DFT results

Formula & Symmetry & Functional & Result \\
\hline
Ga₆Gd & No. 125 & r²SCAN & states at the Fermi level per eV per atom of its element (Gd 5d) 0.25; states at the Fermi level per eV per atom of its element (Gd 4f) 0.039; states at the Fermi level per eV per atom of its element (Ga 4s) 0.028; states at the Fermi level per eV per atom of its element (Ga 4p) 0.079 \\
Tb6Al3Si & I4/mcm & r²SCAN & nearest neighbours (Al–Al) 2.73 Å; nearest neighbours (Tb–Si) 2.98 Å; nearest neighbours (Tb–Al) 3.01 Å \\
Fe₃NiLa₄O₁₂ & No. 2 & r2SCAN+U & elastic constant (C11) 294 GPa; elastic constant (C12) 122 GPa; elastic constant (C13) 136 GPa; elastic constant (C22) 239 GPa; elastic constant (C23) 110 GPa; elastic constant (C33) 249 GPa \\
UBaON₂ & No. 123 & r2SCAN shifted to the HSE06 gap & calculated onset above band gap 0.28 eV; onset of direct absorption at 10 per μm 1.91 eV; direct absorption at 589 nm 16 per μm; efficiency of an ideal solar cell 0.5 μm thick by direct absorption 23.8 % \\
Cd₂PtLi & No. 225 & r²SCAN & interband ε2 (3 eV) 5.5; interband ε2 (5 eV) 3.4 \\
InPd₂U₂ & No. 127 & r²SCAN & formation energy -0.45 eV per atom \\
PtNi₆Y₁₂ & No. 204 & r²SCAN & nearest neighbours (Ni–Ni) 2.36 Å; nearest neighbours (Y–Ni) 2.67 Å; nearest neighbours (Y–Pt) 3.37 Å \\
BaSr2In2O6 & I4mm & r²SCAN & gap slope with pressure 16.0 meV/GPa; calculated gap slope with log volume -1.69 eV; calculated least direct gap slope with log volume -2.67 eV; hydrostatic bulk modulus 106 GPa \\
HgBaO₂ & No. 182 & r²SCAN & electrons per atom (filled shells, Ba 5p) 5.9; band centre from the valence band top (filled shells, Ba 5p) -10.72 eV; electrons per atom (filled shells, Hg 5d) 9.6; band centre from the valence band top (filled shells, Hg 5d) -6.02 eV; electrons per atom (filled shells, O 2p) 5.3; band centre from the valence band top (filled shells, O 2p) -1.39 eV \\
RbLi2SbS4 & I-42m & r2SCAN+rVV10 & mean electron effective mass 0.75 electron masses \\
SnSb₇ & No. 6 & r2SCAN+rVV10 & formation energy 0.00 eV per atom \\
Zn₂NaK₃Ge₂ & No. 6 & HSE06 & calculated band gap 0.57 eV \\
La₄CaS₅ & No. 87 & r2SCAN+rVV10 & volume 24.8 Å³ per atom \\
NaKGeF₆ & No. 62 & r²SCAN & mean Bader basin volume (K) 19.1 Å³; mean Bader basin volume (Na) 8.8 Å³; mean Bader basin volume (Ge) 5.4 Å³; mean Bader basin volume (F) 15.5 Å³ \\
GaMoRh₂ & No. 123 & r²SCAN & states at the Fermi level 0.39 per eV per atom \\
GaPd₈Te₂ & No. 71 & r²SCAN & permittivity at 633 nm (ε1) -4.3; permittivity at 633 nm (ε2) 22 \\